Calculated properties

## In2Ga4ScAlSe12 (P1), ε_biax = +1.5% in the (010) plane
GGA-PBEsol results
hole effective mass (harmonic mean over directions): 0.695 m₀
ΔE vs. the undeformed cell: 1.764 meV/atom
average in-plane normal stress (+ tensile, − compressive): 0.807 GPa

## Ga3AlN4 (Pm)
GGA-PBEsol results
hole effective mass (harmonic mean over directions): 0.573 m₀
GH: 109.5 GPa
Young's modulus (Voigt–Reuss–Hill average): 276.1 GPa
ν_VRH: 0.260
empirical-model Hv: 16.54 GPa